Simulation summary

According to r2SCAN+rVV10, Cs2CoS2F (#164) has an electron effective mass m* of 1.00 m0. At the MS1 level, B4PAs2Sb (#25) shows an electron effective mass m* of 0.30 m0. At the r2SCAN level, SrZn2P2 (#164) (at 6 GPa) shows an electron effective mass m* of 0.34 m0. At the PBEsol level, Zn4SSeTe2 (#160) shows an electron effective mass m* of 0.10 m0. According to r2SCAN, MgPb2S2Se (Immm) has an electron effective mass m* of 0.25 m0. At the LDA level, CsRbH4P2 (#6) shows an electron effective mass m* of 0.38 m0. At the PBEsol level, Ca2LaBiO6 (#148) (remark: doubtful) shows an electron effective mass m* of 0.65 m0. At the TASK level, SnGe2SiTe8 (#81) shows an electron effective mass m* of 0.40 m0. According to LDA, CdTlGaSe2Te2 (#5) has an electron effective mass m* of 0.07 m0. According to HSE06, RbSnInBr4Cl2 (#5) has an electron effective mass m* of 0.91 m0. According to r2SCAN+D3(BJ), InAl3TeSe3 (#8) (remark: doubtful) has an electron effective mass m* of 0.40 m0. At the PBEsol level, Y2Ga2AlSb5 (#160) shows an electron effective mass m* of 0.06 m0. At the WC level, NaK3ZrSe4 (#215) shows an electron effective mass m* of 0.91 m0. At the PBEsol level, CsRbGeBr2Cl2 (#107) shows an electron effective mass m* of 0.17 m0. At the rev-vdW-DF2 level, AgCN (#183) shows an electron effective mass m* of 0.36 m0. At the WC level, Ga3Al3P4As2 (#156) shows an electron effective mass m* of 0.35 m0.